IrRbSi (P4/nmm, tetragonal); optB86b-vdW; formation energy: -0.38 eV per atom